Simulation summary

Compound & Symmetry & Case & Method & Remark & Result \\
\hline
the reaction cyclo[CH(O)CHCHCHCHCH]* + O* → cyclo[CCH(O)CHCHCHCH]* + OH* on Ru(10-11) & - & - & r²SCAN+rVV10//rev-vdW-DF2 & not checked against measurements & reaction energy (each species adsorbed separately) 0.65 eV \\
gas-phase dissociative electron attachment e⁻ + iPr-fmd → (CH3)2CHNCH⁻ + NiPr & - & parent molecule: the neutral radical of the N,N'-diisopropylformamidinato ligand & ωB97M-V//ωB97X-D3(BJ) & not checked against measurements & thermochemical threshold energy at 0 K 2.99 eV \\
amorphous indium-zinc oxide (1:5 In:Zn) & - & O atom (bonded to 1 In and 3 Zn; 3.01 Å from the defect) at an O vacancy holding one H (charge +1; as H on metal; the missing O was bonded to 4 Zn; nearest metals Zn at 1.8 Å, Zn at 1.8 Å, Zn at 2.4 Å, Zn at 2.9 Å and Zn at 3.1 Å) & r2SCAN & such values missed their lab check; a learned potential made the glass & quadrupole coupling C_Q of ¹⁷O -2.92 MHz; field-gradient asymmetry η 0.68 \\
a-InGaZnO$_{4}$ obtained at a quenching rate of 3 K ps⁻¹ & - & O atom (bonded to 1 In, 1 Ga and 1 Zn; 3.15 Å from the defect) at interstitial H (charge -1; as H on metal; nearest metals Zn at 1.7 Å, Ga at 1.8 Å, Ga at 3.0 Å, Zn at 3.3 Å and Ga at 3.3 Å) & HSE06 on r²SCAN geometries & such values missed their lab check; a learned potential made the glass; usually not the lowest form at this charge; includes a lasting rearrangement of the glass & quadrupole coupling C_Q of ¹⁷O 5.42 MHz \\
gas-phase dissociative electron attachment e⁻ + GeH3(OiPr) → GeH3 + OiPr⁻ & - & - & B2GP-PLYP-D3(BJ)//ωB97X-D3(BJ) & not checked against measurements & thermochemical threshold energy at 0 K 2.05 eV \\
one strontium atom on free-standing monolayer 1H-MoS$_{2}$ with a vacancy of one molybdenum and all its six sulfur neighbours & - & where it lands, in a periodic sheet of 74 atoms & HSE06+rVV10 on r²SCAN+rVV10 geometries & - & highest filled level relative to the vacuum (on the atom's side) -5.70 eV; lowest empty level relative to the vacuum (on the atom's side) -4.89 eV \\
aqueous [Fe(CH2N5)(H2O)5]⁺ & - & octahedral, quintet, ligand bound by 1 ring N; ligand, in any protonation state: 5-aminotetrazolate & B3LYP-D4/C-PCM with no outer waters & - & O-H bond length of the most positive H 0.971 Å; zero-point energy 459.9 kJ/mol; coordination number of Fe 6 \\
non-crystalline In–Ga–Zn oxide with [In]:[Ga]:[Zn] = 5:1:6 & - & nearest metal to an H on metal at an O vacancy holding one H (charge -1; with two electrons trapped on metals) & r2SCAN & such values missed their lab check; a learned potential made the glass; most sites may ionize in a larger cell; some sites aren't minima in HSE06; some sites include a lasting rearrangement of the glass; most sites are probably less stable than at charge +1 & size of the quadrupole coupling C_Q of ⁷¹Ga (mean over 4 sites where that is Ga) 19.2 MHz; size of the quadrupole coupling C_Q of ⁷¹Ga (lowest of 4 sites where that is Ga) 15.6 MHz; size of the quadrupole coupling C_Q of ⁷¹Ga (highest of 4 sites where that is Ga) 25.8 MHz; scatter (1σ) of the size of the quadrupole coupling C_Q of ⁷¹Ga (over 4 sites where that is Ga) 4.5 MHz \\
α-cristobalite SiO$_{2}$(101) with 4.9 Q³ silanols/nm² & - & Al atom (in C2H6AlO3; bonded to 2 C, and to 2 O of the surface) of the adsorbed product of the step O-AlMe2* + O3 → O-AlMe(CH2-OOOH)* (earlier: AlMe3 monomer binds at O-H and loses Me as CH4), coverage 0.61 per nm² & HSE06 ΔSCF on r²SCAN+rVV10 geometries & not checked against measurements; the product may have lower forms & core-level Al 2p3/2 binding-energy shift (relative to Al bonded to 3 C in gaseous AlMe3) 0.15 eV \\
the gas-phase dissociative electron attachment e⁻ + Ir(Me-amd)(C2H4)2 → Ir(C2H4)2⁻ + Me-amd & - & Me-amd: N,N'-dimethylacetamidinato & PBE0-D3(BJ)//ωB97X-D3(BJ) & not checked against measurements & thermochemical threshold energy at 0 K 2.64 eV \\
decomposition SiClF$_{3}$* → SiF$_{3}$* + Cl* over Si-terminated IrSi(011), indexed with b < a < c & - & - & r²SCAN+rVV10//rev-vdW-DF2 & not checked against measurements & reaction energy (each species adsorbed separately) -1.72 eV \\
transition state for the protolysis reaction MoCl$_{5}$ + HN(CH$_{3}$)$_{2}$ → Mo(N(CH$_{3}$)$_{2}$)Cl$_{4}$ + HCl in the gas phase & - & doublet path & ωB97X-D3(BJ) & - & magnitude of the imaginary frequency 881 cm-1; total Hirshfeld charge on the first reactant's atoms -0.13 e; net spin population on the first reactant's atoms 1.02 \\
amorphous In-Ga-Zn oxide (In:Ga:Zn = 2:1:1) & - & In atom (bonded to 5 O; 3.30 Å from the defect) at interstitial H (charge +1; as a hydroxyl; nearest metals Ga at 2.5 Å, In at 2.7 Å, In at 3.0 Å, In at 3.3 Å and Zn at 3.5 Å) & r2SCAN & such values missed their lab check, which had only other elements; a learned potential made the glass & quadrupole coupling C_Q of ¹¹⁵In 226 MHz; field-gradient asymmetry η 0.85 \\
Ga-site Ti with added H close to the a-Al$_{2}$O$_{3}$/a-InGaZnO$_{4}$ interface & - & 2.2 Å into the amorphous InGaZnO4 from interface 1 & HISS & one site in one model; not checked against measurements & passivation reaction energy (negative if exothermic) exchanging atoms with H2 molecules (Fermi level at mid-gap of amorphous InGaZnO4) -2.08 eV \\
reaction Mo(cyclo[C(CH2)CHCHCHCHCH])(PhMe)* → Mo(PhMe)* + cyclo[C(CH2)CHCHCHCHCH]* on Mo(110) & - & - & harmonic transition-state theory on r²SCAN+rVV10//rev-vdW-DF2 & the same calculation in rev-vdW-DF2 missed its lab check on barriers; the saddle has no imaginary mode on a rigid slab; the barrier may be far too high, as the path may not begin at the reactant's lowest pose & log10 of the forward rate constant in s⁻¹ (200 °C) -3.6; log10 of the forward rate constant in s⁻¹ (300 °C) -0.5; log10 of the forward rate constant in s⁻¹ (400 °C) 1.6; log10 of the backward rate constant in s⁻¹ (300 °C, per site at unit coverages) -5.5 \\
CoSi & P213 & Ir on Co's site & LAK + defect scattering theory & not checked against measurements; only the initial slope, as a whole at.% may add far less; may not be converged with the cell's size; spin-orbit coupling would change it & residual resistivity in the dilute limit 64.8 μΩ cm per at.% \\
intact O$_{2}$ molecule in the interstitial space of amorphous In–Ga–Zn oxide (In/Ga/Zn = 4/1/1) & - & at a site beside a void where it rests at charge 0 as a triplet O2 molecule, with O bonded to no metal, and O bonded to In at 2.59 Å & r2SCAN & a learned potential made the glass; not checked against measurements, and a related check on crystals missed; one site in one model & effective correlation energy U 0.47 eV \\
gaseous GaMe2Et & - & - & PBE0-D3(BJ) & - & shortest Ga-C distance (centre to ligand) 1.966 Å; longest Ga-C distance (centre to ligand) 1.971 Å; intrinsic atomic orbital charge on the central Ga 0.93 e; Bader charge on the central Ga 1.31 e \\
bare W(110) & - & dicarbonyl(methylcyclopentadienyl)(nitrosyl)molybdenum adsorbed, 1.13 nm² cell & r²SCAN+rVV10 & the adsorbed molecule has a nearly broken bond & shortest distance from the molecule's C to the surface's W 2.06 Å; shortest distance from the molecule's N to the surface's W 2.02 Å; shortest distance from the molecule's O to the surface's W 1.99 Å; elongation of the molecule's most stretched N-O bond on adsorption 24 %; net Bader charge of the adsorbed molecule -3.11 e \\
gas-phase dissociative electron attachment e⁻ + PH(OMe) → P(OMe) + H⁻ & - & - & B2GP-PLYP-D3(BJ)//ωB97X-D3(BJ) & not checked against measurements & thermochemical threshold energy at 0 K 2.53 eV \\
step in which adsorbed CH$_{2}$CHCH and adsorbed O react to give adsorbed CH$_{2}$CHC and adsorbed OH on Ir(111) & - & - & harmonic transition-state theory on rev-vdW-DF2 & this method missed its lab check on barriers & log10 of the forward rate constant in s⁻¹ (200 °C, per site at unit coverages) 0.6; log10 of the forward rate constant in s⁻¹ (300 °C, per site at unit coverages) 2.8; log10 of the forward rate constant in s⁻¹ (400 °C, per site at unit coverages) 4.4; log10 of the backward rate constant in s⁻¹ (300 °C, per site at unit coverages) 3.2 \\
(010)-oriented monoclinic HfO$_{2}$ between two (001)-oriented TiN electrodes with O added at an areal density of 7.5 nm⁻² & - & O atom (bonded to 2 Ti at 1.93 to 2.14 Å and 2 Hf at 2.13 to 2.46 Å; 4.6 Å from the defect's centre; 1.9 Å into the monoclinic HfO2(010) from the electrode's outer plane) at an O vacancy (2.1 Å into the monoclinic HfO2(010) from the electrode's outer plane) in a stack & LAK ΔSCF on r²SCAN geometries & atoms' shifts narrowly missed their lab check; one small model of the interface; includes a wider rearrangement of the stack & core-level O 1s binding-energy shift (relative to the same atom without the defect) 0.21 eV \\
NH$_{3}$* on Si-terminated PtSi(011) (setting with b < a < c) & - & - & r²SCAN+rVV10//rev-vdW-DF2 & the same calculation in rev-vdW-DF2 missed its lab check on binding energies & harmonic free energy of adsorption at 10 Pa (200 °C) -0.24 eV; harmonic free energy of adsorption at 10 Pa (300 °C) -0.01 eV; harmonic free energy of adsorption at 10 Pa (400 °C) 0.21 eV \\
non-crystalline In–Ga–Zn oxide with [In]:[Ga]:[Zn] = 2:3:1 & - & In atom (neighbours O at 2.04, 2.16, 2.24, 2.28 and 2.39 Å; nearest metal Zn at 3.24 Å; 3.01 Å from the defect) at interstitial H (charge +1; as a hydroxyl; nearest metals Ga at 2.6 Å, In at 2.6 Å, Ga at 2.7 Å, In at 2.8 Å and In at 3.0 Å) & r2SCAN & such values missed their lab check, which had only other elements; a learned potential made the glass & quadrupole coupling C_Q of ¹¹⁵In 267 MHz; field-gradient asymmetry η 0.13 \\
Rh & Fm-3m & off-center B on Rh's site & PBEsol & not checked against measurements & formation energy relative to that of B's most stable site 1.36 eV \\
the reaction Al(CH3)2Cl2* → Al(CH3)2Cl* + Cl* on Al/Sc-terminated Al3Sc(111) & - & - & harmonic transition-state theory on rev-vdW-DF2 & this method missed its lab check on barriers & log10 of the forward rate constant in s⁻¹ (200 °C) 11.4; log10 of the forward rate constant in s⁻¹ (300 °C) 11.6; log10 of the forward rate constant in s⁻¹ (400 °C) 11.7; log10 of the backward rate constant in s⁻¹ (300 °C, per site at unit coverages) 8.6 \\
monoclinic HfO2 & P21/c & Mo on Hf's site, charge -1, spin 3/2, about C1 symmetry, nucleus: Hf with 7 O at 2.05 to 2.26 Å, 3.38 Å from the atom with the most spin & DD-PBE0 on HSE06 geometries & hardly checked against measurements for such a metal; the isotropic part lacks core polarization & isotropic ¹⁷⁷Hf hyperfine coupling a 4.24 MHz; axial ¹⁷⁷Hf hyperfine coupling b (A∥ = a + 2b) -0.13 MHz \\
Si$_{27}$C$_{18}$O$_{45}$H$_{54}$ model of porous organosilicate glass (SiCOH) with two methyls for every three silicon atoms & - & reaction Si-O + HCl → Si-Cl + H-O of one molecule with one Si-O bond, at one 1.63 Å bond picked for a low transition state, with the attacked Si bonded to 3 O and 1 C, and the leaving O to 2 Si at an angle of 144° to the bond, in the product & r²SCAN+rVV10 & the glass is a bond-switching model & Bader charge of the attacked Si 3.08 e; Bader charge of the leaving O -1.46 e; Bader charge of the molecule's Cl -0.77 e; Bader charge of the transferred H 0.64 e \\
bare (10-10) face of hexagonal wurtzite ZnO & - & reaction Zn(hfac)2* + 2 H* (on O) → Zn vacancy holding 2 H + Zn(hfac)2(g) at a top Zn atom (originally bonded to 3 O), 1.34 nm² cell & rev-vdW-DF2//r²SCAN+rVV10 & not checked against measurements; a state may be metastable; a structure isn't fully relaxed; crowded by its periodic images & desorption energy of the etch product 2.61 eV \\
gaseous InH2(NH2) & - & name: amidodihydridoindium & B2GP-PLYP-D3(BJ)//ωB97X-D3(BJ) & not checked against measurements & vertical ionization energy 9.20 eV; adiabatic ionization energy 8.53 eV; adiabatic electron affinity 0.26 eV; anion vertical detachment energy 0.98 eV \\
Ga$_{0.75}$Sc$_{0.25}$N:In (16.7 cat%), layered hexagonal structure with the layers fixed flat & - & stress-free, one quasi-random Ga28Sc12In8N48 cell & r²SCAN+rVV10 & - & volume per cation site 24.33 Å³; c/a ratio 1.331 \\
surface reaction CH$_{4}$(a) → CH$_{3}$(a) + H(a) on the Si termination of TiSi(210) (unit cell axes b < c < a) & - & - & harmonic transition-state theory on rev-vdW-DF2 & this method missed its lab check on barriers & log10 of the forward rate constant in s⁻¹ (200 °C) 1.5; log10 of the forward rate constant in s⁻¹ (300 °C) 3.3; log10 of the forward rate constant in s⁻¹ (400 °C) 4.6; log10 of the backward rate constant in s⁻¹ (300 °C, per site at unit coverages) 7.7; log10 of the reaction probability per collision from the gas (300 °C) -8.9 \\